{"compound": "a-GaZnO (Ga:Zn = 1:5)", "system": "Zn atom (with a share of the trapped electrons; neighbours O at 2.05, 2.08, 2.18 and 2.42 Å; nearest metal Zn at 2.65 Å; 1.62 Å from the defect) at an O vacancy with one H 2.4 Å away (charge -1; as H on metal; the missing O was bonded to 4 Zn; the metals nearest to the vacant site are Zn at 1.6 Å, Zn at 1.6 Å, Zn at 1.8 Å, Zn at 2.3 Å and Zn at 3.2 Å)", "method": "r2SCAN ΔSCF", "remark": "not checked against measurements; a learned potential made the glass; the structure isn't a minimum in HSE06; it may ionize in a larger cell; metals trap two of the electrons, and in HSE06 such forms are almost never as stable as charge +1; without the cell's charged background, about 0.2 eV higher per unit of positive charge", "core-level Zn 2p binding-energy shift (relative to its element's mean in the defect-free film) [eV]": -0.17}